Relaxed structures from a DFT study of interstitial F at the coincidence interface of B20 CoSi(001) with Ru(0001)

They can include metastable forms and reference structures, such as a clean host or a free molecule. Learned potentials proposed many of the starting structures, and made any amorphous part.

A slab (Co60FRu60Si60, net moment 3.8 μB), relaxed in r2SCAN with the first 35 atoms held:
181
Lattice="8.7644 4.3822 0 -4.3822 8.7644 0 0 0 33.05" pbc="T T F"
Ru 1.381 4.234 12.715
Ru 6.152 5.039 12.69
Ru -1.704 7.624 12.703
Ru 2.967 8.652 12.695
Ru 4.85 10.353 12.693
Ru 2.334 11.246 12.71
Ru 2.068 1.656 12.791
Ru 4.05 3.344 12.825
Ru -1.215 5.095 12.826
Ru 0.808 6.862 12.789
Ru 5.459 7.745 12.759
Ru -0.606 2.473 12.948
Ru 0.221 9.456 12.897
Ru 3.491 5.972 13.019
Ru 4.301 12.973 13.023
Si -2.846 5.906 14.739
Co 2.367 3.61 14.833
Co 6.685 3.731 14.821
Si 1.518 5.778 14.766
Si 5.727 5.969 14.778
Co 2.265 7.986 14.801
Co -2.191 8.228 14.836
Si 1.44 10.272 14.757
Si 1.256 1.531 14.917
Co 6.71 8.083 14.86
Si 0.047 8.065 15.22
Si 0.102 3.701 15.255
Si 4.454 8.05 15.285
Si 4.497 3.641 15.475
Co 3.595 10.253 15.525
Si 4.423 12.406 15.517
Co -0.761 5.935 15.567
Co -0.76 10.262 15.617
Co 3.602 5.895 15.703
Co 7.911 5.92 15.659
F -0.704 6.534 4.878
Ru 3.555 1.855 6.517
Ru 0.94 2.711 6.536
Ru -1.696 3.556 6.525
Ru 5.61 3.608 6.529
Ru 3 4.465 6.522
Ru 7.664 5.345 6.518
Ru 0.338 5.358 6.526
Ru -2.237 6.229 6.518
Ru 5.02 6.218 6.524
Ru 2.448 7.104 6.518
Ru -0.227 7.965 6.512
Ru 4.437 8.842 6.512
Ru -2.89 8.899 6.525
Ru 1.834 9.738 6.508
Ru 3.844 11.489 6.494
Ru 2.892 8.575 8.549
Ru 0.267 9.478 8.531
Ru 4.933 10.354 8.523
Ru 2.016 1.571 8.585
Ru -0.614 2.45 8.571
Ru 4.044 3.335 8.557
Ru 1.441 4.202 8.569
Ru -1.199 5.056 8.574
Ru 6.119 5.081 8.581
Ru 3.469 5.951 8.579
Ru 0.867 6.836 8.571
Ru -1.785 7.717 8.563
Ru 5.534 7.7 8.558
Ru 2.321 11.21 8.552
Ru 4.367 12.98 8.562
Ru 5.597 3.587 10.649
Ru -0.216 8.011 10.639
Ru 4.46 8.861 10.619
Ru 3.599 1.857 10.689
Ru 0.914 2.725 10.717
Ru -1.682 3.59 10.719
Ru 3.01 4.5 10.734
Ru 0.333 5.378 10.669
Ru 7.724 5.371 10.72
Ru -2.27 6.214 10.651
Ru 5.006 6.24 10.694
Ru 2.413 7.099 10.72
Ru -2.85 8.845 10.721
Ru 1.801 9.725 10.664
Ru 3.864 11.542 10.652
Co 1.346 4.912 16.892
Co 5.728 4.955 16.925
Si -2.146 7.191 16.929
Co 1.349 9.298 16.874
Co 5.713 9.343 16.878
Si 2.245 11.55 16.941
Si 2.248 2.777 16.978
Si 2.219 7.156 16.966
Si 6.597 7.202 16.971
Co -3.052 9.342 16.971
Si -0.789 4.98 17.712
Si -0.777 9.35 17.74
Si 3.592 9.357 17.72
Co 0.101 2.74 17.844
Co 4.496 2.718 17.818
Si 3.604 4.976 17.787
Si 7.959 4.99 17.772
Co 0.093 7.104 17.825
Co 4.485 7.124 17.849
Co 4.467 11.489 17.805
Co 2.276 3.664 19.1
Co 6.655 3.656 19.089
Si 1.401 5.797 19.15
Co -2.096 8.038 19.09
Co 2.27 8.049 19.083
Co 6.656 8.063 19.088
Si 1.406 10.176 19.144
Si 5.786 10.19 19.133
Si 1.405 1.422 19.168
Si 5.786 5.805 19.162
Si 0.029 3.617 19.968
Si 4.421 3.607 19.963
Co -0.844 5.854 20.006
Co 3.542 5.854 20.023
Co 7.92 5.851 20.022
Si 0.036 7.995 19.965
Si 4.411 8.003 19.965
Co -0.834 10.237 20.02
Co 3.545 10.236 20.008
Si 4.42 12.373 19.955
Si 2.22 2.792 21.344
Co 1.352 4.937 21.297
Co 5.729 4.921 21.302
Si -2.154 7.173 21.34
Si 2.222 7.178 21.342
Si 6.608 7.176 21.341
Co -3.033 9.307 21.295
Co 1.353 9.318 21.297
Co 5.735 9.314 21.292
Si 2.229 11.554 21.34
Si -0.787 9.363 22.149
Co 0.078 2.75 22.211
Co 4.468 2.746 22.232
Si -0.785 4.987 22.152
Si 3.595 4.992 22.159
Si 7.979 4.985 22.157
Co 0.082 7.13 22.213
Co 4.471 7.137 22.21
Si 3.595 9.37 22.152
Co 4.471 11.515 22.211
Co 2.296 3.67 23.484
Co 6.666 3.676 23.486
Co -2.099 8.063 23.486
Co 2.287 8.055 23.49
Co 6.664 8.06 23.484
Si 1.388 1.436 23.555
Si 1.395 5.814 23.558
Si 5.774 5.812 23.557
Si 1.402 10.191 23.559
Si 5.776 10.197 23.557
Si 0.028 3.612 24.371
Si 4.411 3.614 24.382
Co -0.859 5.838 24.382
Co 3.532 5.844 24.382
Co 7.908 5.847 24.384
Si 0.029 7.987 24.373
Si 4.408 7.995 24.371
Co -0.863 10.23 24.375
Co 3.532 10.229 24.38
Si 4.408 12.38 24.371
Co 1.385 4.905 25.653
Co 5.768 4.913 25.657
Co -2.996 9.29 25.654
Co 1.384 9.291 25.655
Co 5.761 9.288 25.655
Si 2.259 2.761 25.936
Si -2.124 7.139 25.936
Si 2.256 7.144 25.92
Si 6.643 7.144 25.946
Si 2.258 11.525 25.931
Co 0.068 2.706 26.5
Co 4.449 2.698 26.504
Si 3.618 4.901 26.534
Si 8.003 4.92 26.545
Co 0.064 7.083 26.497
Co 4.444 7.084 26.499
Si -0.756 9.293 26.546
Si 3.617 9.303 26.54
Co 4.447 11.473 26.494
Si -0.756 4.915 26.55

A slab (Co60FRu60Si60, net moment 3.7 μB), relaxed in r2SCAN with the first 35 atoms held:
181
Lattice="8.7644 4.3822 0 -4.3822 8.7644 0 0 0 33.05" pbc="T T F"
Ru 1.381 4.234 12.715
Ru 6.152 5.039 12.69
Ru -1.704 7.624 12.703
Ru 2.967 8.652 12.695
Ru 4.85 10.353 12.693
Ru 2.334 11.246 12.71
Ru 2.068 1.656 12.791
Ru 4.05 3.344 12.825
Ru -1.215 5.095 12.826
Ru 0.808 6.862 12.789
Ru 5.459 7.745 12.759
Ru -0.606 2.473 12.948
Ru 0.221 9.456 12.897
Ru 3.491 5.972 13.019
Ru 4.301 12.973 13.023
Si -2.846 5.906 14.739
Co 2.367 3.61 14.833
Co 6.685 3.731 14.821
Si 1.518 5.778 14.766
Si 5.727 5.969 14.778
Co 2.265 7.986 14.801
Co -2.191 8.228 14.836
Si 1.44 10.272 14.757
Si 1.256 1.531 14.917
Co 6.71 8.083 14.86
Si 0.047 8.065 15.22
Si 0.102 3.701 15.255
Si 4.454 8.05 15.285
Si 4.497 3.641 15.475
Co 3.595 10.253 15.525
Si 4.423 12.406 15.517
Co -0.761 5.935 15.567
Co -0.76 10.262 15.617
Co 3.602 5.895 15.703
Co 7.911 5.92 15.659
F 3.783 11.411 4.538
Ru 3.557 1.845 6.519
Ru 0.939 2.725 6.543
Ru -1.685 3.586 6.517
Ru 5.578 3.613 6.531
Ru 2.992 4.474 6.525
Ru 0.349 5.348 6.526
Ru 7.658 5.379 6.529
Ru -2.233 6.215 6.521
Ru 5.016 6.223 6.521
Ru 2.401 7.094 6.513
Ru -0.218 7.97 6.51
Ru 4.471 8.821 6.521
Ru -2.839 8.889 6.534
Ru 1.783 9.726 6.513
Ru 3.859 11.489 6.47
Ru 2.887 8.574 8.549
Ru 0.266 9.471 8.538
Ru 4.934 10.361 8.531
Ru 2.321 11.216 8.547
Ru 2.022 1.569 8.586
Ru -0.616 2.45 8.567
Ru 4.05 3.337 8.557
Ru 1.44 4.203 8.589
Ru -1.198 5.066 8.562
Ru 6.116 5.088 8.58
Ru 3.47 5.955 8.579
Ru 0.858 6.833 8.565
Ru -1.775 7.707 8.56
Ru 5.532 7.699 8.553
Ru 4.365 12.981 8.558
Ru 5.601 3.587 10.646
Ru -0.218 8.008 10.649
Ru 4.456 8.863 10.613
Ru 3.861 11.543 10.646
Ru 3.6 1.861 10.688
Ru 0.912 2.72 10.716
Ru -1.681 3.591 10.721
Ru 3.01 4.502 10.734
Ru 0.329 5.378 10.675
Ru 7.725 5.37 10.715
Ru -2.272 6.213 10.654
Ru 5.006 6.241 10.695
Ru 2.414 7.105 10.72
Ru -2.851 8.845 10.718
Ru 1.805 9.729 10.659
Co 1.346 4.912 16.892
Co 5.728 4.955 16.925
Si -2.146 7.191 16.929
Co 1.348 9.297 16.874
Co 5.713 9.343 16.878
Si 2.246 11.55 16.94
Si 2.248 2.777 16.978
Si 2.219 7.156 16.966
Si 6.598 7.202 16.971
Co -3.052 9.342 16.971
Si -0.788 4.98 17.712
Si -0.777 9.35 17.741
Si 3.592 9.357 17.72
Co 0.101 2.74 17.844
Co 4.497 2.717 17.817
Si 3.604 4.976 17.787
Si 7.959 4.99 17.772
Co 0.094 7.104 17.826
Co 4.486 7.124 17.849
Co 4.467 11.489 17.806
Co 2.277 3.664 19.1
Co 6.655 3.655 19.089
Si 1.402 5.797 19.15
Co -2.096 8.037 19.09
Co 2.269 8.049 19.082
Co 6.656 8.063 19.088
Si 1.407 10.176 19.144
Si 5.786 10.19 19.133
Si 1.405 1.422 19.168
Si 5.786 5.805 19.162
Si 0.029 3.617 19.968
Si 4.421 3.607 19.964
Co -0.844 5.854 20.006
Co 3.542 5.854 20.023
Co 7.92 5.851 20.022
Si 0.036 7.995 19.965
Si 4.411 8.003 19.965
Co -0.834 10.237 20.02
Co 3.545 10.236 20.009
Si 4.42 12.373 19.955
Si 2.221 2.792 21.344
Co 1.352 4.937 21.297
Co 5.729 4.921 21.302
Si -2.153 7.173 21.341
Si 2.223 7.178 21.342
Si 6.609 7.176 21.341
Co -3.032 9.307 21.295
Co 1.354 9.318 21.298
Co 5.736 9.314 21.292
Si 2.229 11.554 21.34
Si -0.787 9.363 22.15
Co 0.078 2.75 22.211
Co 4.469 2.746 22.233
Si -0.784 4.987 22.152
Si 3.595 4.992 22.159
Si 7.979 4.985 22.157
Co 0.083 7.13 22.213
Co 4.472 7.137 22.211
Si 3.596 9.37 22.152
Co 4.471 11.515 22.212
Co 2.297 3.67 23.484
Co 6.666 3.676 23.486
Co -2.099 8.063 23.487
Co 2.287 8.054 23.49
Co 6.665 8.06 23.484
Si 1.388 1.435 23.555
Si 1.396 5.814 23.558
Si 5.774 5.812 23.557
Si 1.402 10.191 23.559
Si 5.776 10.196 23.557
Si 0.028 3.612 24.371
Si 4.411 3.614 24.382
Co -0.859 5.838 24.382
Co 3.533 5.844 24.382
Co 7.908 5.846 24.384
Si 0.029 7.987 24.373
Si 4.409 7.995 24.371
Co -0.863 10.23 24.376
Co 3.532 10.229 24.38
Si 4.408 12.38 24.372
Co 1.386 4.905 25.653
Co 5.769 4.913 25.657
Co -2.996 9.29 25.654
Co 1.384 9.291 25.655
Co 5.761 9.288 25.655
Si 2.26 2.761 25.936
Si -2.123 7.139 25.937
Si 2.257 7.144 25.92
Si 6.643 7.144 25.946
Si 2.259 11.525 25.931
Co 0.068 2.706 26.5
Co 4.449 2.698 26.504
Si 3.619 4.901 26.534
Si 8.004 4.92 26.545
Co 0.065 7.083 26.497
Co 4.444 7.084 26.499
Si -0.755 9.293 26.546
Si 3.618 9.303 26.541
Co 4.448 11.473 26.495
Si -0.756 4.915 26.55

A slab (Co60FRu60Si60, net moment 3.6 μB), relaxed in r2SCAN with the first 35 atoms held:
181
Lattice="8.7644 4.3822 0 -4.3822 8.7644 0 0 0 33.05" pbc="T T F"
Ru 1.381 4.234 12.715
Ru 6.152 5.039 12.69
Ru -1.704 7.624 12.703
Ru 2.967 8.652 12.695
Ru 4.85 10.353 12.693
Ru 2.334 11.246 12.71
Ru 2.068 1.656 12.791
Ru 4.05 3.344 12.825
Ru -1.215 5.095 12.826
Ru 0.808 6.862 12.789
Ru 5.459 7.745 12.759
Ru -0.606 2.473 12.948
Ru 0.221 9.456 12.897
Ru 3.491 5.972 13.019
Ru 4.301 12.973 13.023
Si -2.846 5.906 14.739
Co 2.367 3.61 14.833
Co 6.685 3.731 14.821
Si 1.518 5.778 14.766
Si 5.727 5.969 14.778
Co 2.265 7.986 14.801
Co -2.191 8.228 14.836
Si 1.44 10.272 14.757
Si 1.256 1.531 14.917
Co 6.71 8.083 14.86
Si 0.047 8.065 15.22
Si 0.102 3.701 15.255
Si 4.454 8.05 15.285
Si 4.497 3.641 15.475
Co 3.595 10.253 15.525
Si 4.423 12.406 15.517
Co -0.761 5.935 15.567
Co -0.76 10.262 15.617
Co 3.602 5.895 15.703
Co 7.911 5.92 15.659
F 2.303 11.172 4.883
Ru 3.508 1.844 6.524
Ru 0.947 2.722 6.539
Ru -1.695 3.597 6.513
Ru 5.631 3.596 6.52
Ru 2.978 4.484 6.524
Ru 0.351 5.339 6.529
Ru 7.673 5.392 6.531
Ru -2.25 6.231 6.514
Ru 5.016 6.221 6.528
Ru 2.395 7.097 6.514
Ru -0.221 7.969 6.511
Ru 4.481 8.815 6.523
Ru -2.855 8.862 6.526
Ru 1.818 9.73 6.494
Ru 3.843 11.5 6.485
Ru 4.049 3.34 8.549
Ru 2.882 8.571 8.543
Ru 0.266 9.469 8.532
Ru 4.94 10.36 8.528
Ru 2.02 1.568 8.588
Ru -0.617 2.451 8.571
Ru 1.442 4.205 8.587
Ru -1.199 5.064 8.565
Ru 6.114 5.085 8.569
Ru 3.467 5.957 8.58
Ru 0.856 6.83 8.564
Ru -1.775 7.708 8.558
Ru 5.536 7.699 8.558
Ru 2.32 11.208 8.584
Ru 4.371 12.98 8.554
Ru 5.596 3.592 10.647
Ru -0.217 8.011 10.643
Ru 4.456 8.86 10.62
Ru 3.866 11.544 10.649
Ru 3.602 1.861 10.688
Ru 0.911 2.721 10.717
Ru -1.68 3.59 10.722
Ru 3.014 4.498 10.73
Ru 0.328 5.38 10.675
Ru 7.725 5.37 10.721
Ru -2.27 6.212 10.655
Ru 5.008 6.24 10.691
Ru 2.413 7.104 10.717
Ru -2.853 8.847 10.719
Ru 1.801 9.722 10.661
Co 1.347 4.912 16.892
Co 5.728 4.955 16.925
Si -2.146 7.191 16.929
Co 1.348 9.297 16.874
Co 5.713 9.343 16.877
Si 2.246 11.55 16.94
Si 2.248 2.777 16.978
Si 2.22 7.156 16.966
Si 6.598 7.202 16.97
Co -3.052 9.342 16.971
Si -0.789 4.98 17.712
Si -0.777 9.35 17.741
Si 3.592 9.357 17.72
Co 0.101 2.74 17.844
Co 4.497 2.717 17.817
Si 3.604 4.976 17.787
Si 7.959 4.99 17.771
Co 0.094 7.104 17.826
Co 4.486 7.124 17.849
Co 4.467 11.489 17.806
Co 2.276 3.664 19.1
Co 6.654 3.655 19.089
Si 1.402 5.796 19.15
Co -2.095 8.037 19.09
Co 2.269 8.049 19.082
Co 6.656 8.063 19.088
Si 1.406 10.176 19.144
Si 5.786 10.189 19.133
Si 1.405 1.422 19.168
Si 5.786 5.804 19.163
Si 0.029 3.617 19.968
Si 4.421 3.607 19.963
Co -0.844 5.854 20.006
Co 3.542 5.854 20.023
Co 7.92 5.85 20.022
Si 0.036 7.995 19.965
Si 4.411 8.003 19.965
Co -0.834 10.237 20.021
Co 3.545 10.235 20.008
Si 4.42 12.373 19.955
Si 2.22 2.792 21.344
Co 1.352 4.937 21.297
Co 5.729 4.921 21.302
Si -2.153 7.172 21.341
Si 2.222 7.178 21.342
Si 6.608 7.175 21.341
Co -3.033 9.306 21.295
Co 1.354 9.318 21.298
Co 5.736 9.314 21.292
Si 2.229 11.553 21.34
Si -0.787 9.363 22.15
Co 0.078 2.749 22.211
Co 4.468 2.745 22.233
Si -0.784 4.987 22.152
Si 3.595 4.992 22.159
Si 7.979 4.984 22.157
Co 0.083 7.13 22.213
Co 4.471 7.137 22.211
Si 3.596 9.369 22.152
Co 4.471 11.514 22.212
Co 2.297 3.669 23.484
Co 6.666 3.676 23.486
Co -2.099 8.062 23.487
Co 2.287 8.054 23.49
Co 6.665 8.059 23.484
Si 1.388 1.435 23.555
Si 1.395 5.813 23.558
Si 5.774 5.812 23.557
Si 1.402 10.191 23.559
Si 5.776 10.196 23.557
Si 0.028 3.611 24.371
Si 4.411 3.614 24.382
Co -0.859 5.838 24.382
Co 3.532 5.844 24.383
Co 7.908 5.846 24.384
Si 0.029 7.987 24.373
Si 4.408 7.995 24.371
Co -0.863 10.23 24.376
Co 3.532 10.229 24.38
Si 4.408 12.38 24.372
Co 1.386 4.904 25.653
Co 5.768 4.913 25.657
Co -2.996 9.29 25.654
Co 1.384 9.29 25.655
Co 5.761 9.288 25.655
Si 2.26 2.76 25.936
Si -2.123 7.139 25.937
Si 2.257 7.143 25.92
Si 6.643 7.143 25.946
Si 2.259 11.524 25.931
Co 0.068 2.706 26.5
Co 4.449 2.698 26.504
Si 3.618 4.901 26.535
Si 8.003 4.92 26.545
Co 0.064 7.083 26.497
Co 4.444 7.083 26.5
Si -0.755 9.292 26.546
Si 3.618 9.302 26.541
Co 4.448 11.473 26.495
Si -0.756 4.915 26.55
